Computed values

crystal & space group & system & functional & density of states within about 0.2 eV of the Fermi level [states/eV per atom] \\
\hline
TiVAs & P4/nmm & - & LDA & 0.834 \\
UTcC2 & Pnma & (001) surface, 16.4 Å film & PBEsol+SOC & 1.368 \\